DFT results

crystal, symmetry, theory, magnetization M [μB per atom]
KHg2InO4, P2/m, DFT (r2SCAN), 0.00